Formula & Space group & System & Functional & Remark & Result \\
\hline
monoclinic HfO$_{2}$ & - & La replacing Hf adjacent to Si replacing Hf, charge 0, spin 1/2, about C1 symmetry, nucleus: O with 1 O at 2.10 Å and 3 Hf at 2.11 to 2.17 Å, with the most spin & HSE06 & a lower, rearranged state exists & isotropic ¹⁷O hyperfine coupling a -75.9 MHz; axial ¹⁷O hyperfine coupling b (A∥ = a + 2b) -88.5 MHz; quadrupole coupling eQVzz/h of ¹⁷O -7.61 MHz; field-gradient asymmetry η 0.18; net spin on the atom (in its Voronoi cell) 0.538 electrons; net s spin on the atom (in its PAW sphere) 0.013 electrons \\
2×1-reconstructed (100) face of silicon with each row consisting of identically oriented NH$_{2}$–Si–Si–H dimers & - & band of the antisymmetric C-H stretch of CH3 bonded to N (the lower in wavenumber of 2 such; 3 modes per cell) at the reacting site after the step N-H* + Hf(NEtMe)4 → N-Hf(NEtMe)3* + HNEtMe, cell area 1.2 nm² & PBEsol & not checked against measurements; the product may have lower forms; rough, from few k-points & infrared intensity (per cell, summed over both in-plane directions) 130 km/mol \\
1T-PtSe$_{2}$-monolayer-supported Au2 cluster & - & non-reacted adsorption configuration & PBEsol & the same calculation in r2SCAN+rVV10 missed its lab check & energy of the heaped or upright form less the flat-lying form 0.11 eV \\
tetragonal Pt$_{2}$Si (platinum silicide) & I4/mmm & isolated [110] nanowire with a diameter of 0.46 nm, made, 6 atoms per unit cell, composition Pt$_{4}$Si$_{2}$, T = 300 K, transport along the wire axis & PBEsol on rescaled r²SCAN geometries & not checked against measurements; partly reconstructed from the ideal cut & ballistic conductance (Fermi level shifted by -0.2 eV) 1.29 G₀; ballistic conductance (Fermi level shifted by -0.1 eV) 1.95 G₀; ballistic conductance (Fermi level shifted by +0.1 eV) 2.60 G₀; ballistic conductance (Fermi level shifted by +0.2 eV) 3.00 G₀ \\
Pd substituting for one Rh atom at a depth of 2.3 Å in Al/Rh-terminated RhAl(110) & - & - & RPBE on rescaled rev-vdW-DF2 geometries & the same calculation in rev-vdW-DF2 missed its lab check on pure metals & substitution energy (Pd taken from solid Pd, Rh returned to solid Rh) 0.36 eV; segregation energy (from the like site 4.3 Å deep, negative if this site is favored) -0.22 eV \\
hydroxylated (101) face of α-cristobalite SiO$_{2}$ with 4.9 OH nm⁻² present as single silanols & - & band of the Si-O stretch of OH bonded to Si (mixed with the bend of OH bonded to Si; the lower in wavenumber of 2 such; one mode per cell) at the reacting site after the step O-H* + Ru(EtCp)(dmpd) → O-Ru(dmpd)* + EtCpH (dmpd = 2,4-dimethylpentadienyl), cell area 1.6 nm² & rev-vdW-DF2 & the product may have lower forms & mean length of the stretching bonds 1.635 Å \\
pristine MgO (100) facet & - & C atom (bonded to 3 H and C; one of 3 alike) of intact adsorbed AlEt3, at a coverage of 0.71/nm² & r²SCAN on r²SCAN+rVV10 geometries & - & Bader charge of C (ground state) 0.09 e; Bader charge of C (with the core hole, counting its charge) -1.06 e; adsorbate's gain of Bader electrons with the core hole (which overstates the charge transfer) 0.10; range of the initial-state C 1s shifts over the like atoms (highest less lowest) 0.13 eV \\
clean Al(111) & - & reaction Ni(CO)4 → Ni(CO)3* + CO* (dissociative adsorption), 1.10 nm² surface cell & r²SCAN+rVV10 & - & zero-point correction to the adsorption energy before reaction -0.03 eV; zero-point correction to the reaction energy (from the separated reactants to the product) -0.05 eV \\
4H-SiC & - & Sc replacing Si adjacent to vanadium replacing Si, lowest formation energy configuration for each q & HSEsol & not checked against measurements & lowest principal value of the elastic dipole (positive if it expands the crystal) (charge +1, Fermi level at the valence band top) 7.9 eV; middle principal value of the elastic dipole (positive if it expands the crystal) (charge +1, Fermi level at the valence band top) 17.6 eV; highest principal value of the elastic dipole (positive if it expands the crystal) (charge +1, Fermi level at the valence band top) 20.6 eV \\
C-type Y$_{2}$O$_{3}$ & - & F replacing O, overall spin moment 0 μB when the defect charge is +1, 1 μB when it is 0 & DD-r²SCAN & the host also self-traps holes; such values missed their lab check & vertical emission energy if radiative (hole capture at charge 0) 4.36 eV \\
Ru(chd)(CO)3 adsorbed on Al-terminated RuAl(100) precovered with 22.3 Ru per nm² & - & 1.61 nm² cell, chd: 1,3-cyclohexadiene & r²SCAN+rVV10//rev-vdW-DF2 & the same calculation in rev-vdW-DF2 missed its lab check on clean surfaces; the surface itself rearranges; may include the slab's own magnetism; the layer rearranges into a higher form than its reference, and a lower one may exist; an adsorbate's ring lies on the surface, and has nearly left its metal; it may split as it lands; the search may have missed a lower arrangement of the layer & adsorption energy (negative if bound) -5.44 eV \\
surface reaction OC(O)CHCO_ads → CHC(O)O_ads + CO_ads over Rh(100) & - & - & harmonic transition-state theory on optB88-vdW//rev-vdW-DF2 & the same calculation in rev-vdW-DF2 missed its lab check on barriers & log10 of the forward rate constant in s⁻¹ (200 °C) 6.0; log10 of the forward rate constant in s⁻¹ (300 °C) 7.5; log10 of the forward rate constant in s⁻¹ (400 °C) 8.6; log10 of the backward rate constant in s⁻¹ (300 °C, per site at unit coverages) 1.4 \\
F at a subsurface interstitial site of Si-terminated tetragonal WSi$_{2}$(112) & - & adsorbate density 4.8 F nm⁻² (4/cell), lowest-energy position of the weakest-bound atom for depths from 2.15 to 4.3 Å, remaining adsorbates on the surface & rev-vdW-DF2 & this method missed its lab check on pure metals; metastable, as a structure with a displaced host atom lies lower & energy relative to F on the surface 5.86 eV \\
cubic intermetallic AuAl$_{2}$ & Fm$\bar{3}$m & Cr replacing Au & optB86b-vdW on r²SCAN geometries & not checked against measurements & solution energy (against bulk Cr and bulk Au) 3.01 eV \\
pristine (010) facet of β-phase Ga$_{2}$O$_{3}$ & - & surface Ga atom (bonded to 3 O, and to N of the adsorbate; 0.1 Å below the adsorbate-free surface's top heavy atom; one of 2 alike) beside intact adsorbed SiMe2(NMe2)2, at a coverage of 0.73/nm² & HSE06 ΔSCF on r²SCAN+rVV10 geometries & its lab check passed, but had no case like this; the surface is metastable, as it has a lower form; its calibration, in a metal, may not carry over; at best metastable, as a reacted form is lower & core-level Ga 2p3/2 binding energy (from the vacuum level of the adsorbate-free surface, calibrated to one measured line) 1123.21 eV \\
InAlP$_{2}$ (P-4m2) with 1.56% of the P sites occupied by C (3.4×10²⁰ cm⁻³) & - & non-SOC calculation, ordered alloy host at its undoped r2SCAN lattice constants, periodic neutral impurity array & r2SCAN & not checked against measurements & shift of the valence band edge on doping (aligned at the host's cores) 0.032 eV; spectral weight kept by the valence band edge 99 %; share of the valence band edge on C 1.6 %; shift of the conduction band edge on doping (aligned at the host's cores) 0.023 eV; spectral weight kept by the conduction band edge 99 %; share of the conduction band edge on C 0.8 % \\
amorphous Ga-Zn-O with Ga:Zn = 1:1 & - & Zn atom (bonded to 4 O; 3.06 Å from the defect) at interstitial H (charge +1; as a hydroxyl; nearest metals Ga at 2.4 Å, Zn at 2.4 Å, Ga at 3.0 Å, Zn at 3.1 Å and Zn at 3.5 Å) & HSE06 on r²SCAN geometries & such values missed their lab check; a learned potential made the glass & quadrupole coupling C_Q of ⁶⁷Zn 38.0 MHz \\
(CH3)2NNH2* → CH3N(CH2)NH2* + H* on Ru(0001) precovered with 2.9 tmm nm⁻² & - & 1.02 nm² cell, tmm: trimethylenemethane & optB88-vdW//rev-vdW-DF2 & the same calculation in rev-vdW-DF2 missed its lab check on clean surfaces' barriers; the barrier may be too high, as the path starts above the reactants' lowest state & activation barrier from the adsorbed reactant 1.21 eV; energy of the transition state relative to the gas-phase reactant 0.63 eV; energy of the transition state less that on the clean surface, both relative to the gas 1.78 eV \\
protolytic equilibrium [WO$_{2}$(H$_{3}$SiO$_{4}$)$_{2}$(H$_{2}$O)$_{2}$] ⇌ H⁺ + [WO$_{2}$(H$_{3}$SiO$_{4}$)$_{2}$(OH)]⁻ + H$_{2}$O in aqueous medium & - & ligand, in any protonation state: silicate & ωB97M-V/C-PCM//B3LYP-D4 with no outer waters and a literature proton hydration energy & the same calculation in ωB97M-V/SMD missed its lab check & pKa at 25 °C 3.0 \\
gaseous VEtCl3 & - & name: trichloro(ethyl)vanadium & ωB97M-V//ωB97X-D3(BJ) & not checked against measurements; unsure, as CCSD(T) disagrees & vertical ionization energy 8.96 eV; adiabatic ionization energy 8.72 eV \\
surface reaction CHCCHCHCCH$_{2}$C_ads → CHCCHCHC_ads + CH$_{2}$C_ads over Ir(100) & - & - & harmonic transition-state theory on rev-vdW-DF2 & this method missed its lab check on barriers & log10 of the forward rate constant in s⁻¹ (200 °C) 2.2; log10 of the forward rate constant in s⁻¹ (300 °C) 4.3; log10 of the forward rate constant in s⁻¹ (400 °C) 5.7; log10 of the backward rate constant in s⁻¹ (300 °C, per site at unit coverages) 4.3 \\
gaseous CoCp(C2Me2) & - & name: (2-butyne)(cyclopentadienyl)cobalt & ωB97M-V without VV10//ωB97X-D3(BJ) & a ground state's spin is unsure & dipole moment 1.94 D \\
amorphous In-Ga-O with In:Ga = 1:2 & - & Ga atom (bonded to 4 O at 1.84 to 1.93 Å), undefected host, quenched structure no. 8 & HSE06 on r²SCAN geometries & such values missed their lab check; a learned potential made the glass & quadrupole coupling C_Q of ⁷¹Ga 21.8 MHz \\
interstitial H near the interface of nitrided SiO2 on 4H-SiC(11-20) & - & 4.9 Å into the amorphous SiO2 from interface 2, bonded to 1 O at charge +1, bonded to 1 Si at charge -1 & r2SCAN & one site in one model; its depth differs with its charge; the same calculation in HSE06 missed its lab check & transition level above valence band of 4H-SiC (+1/-1) 1.67 eV \\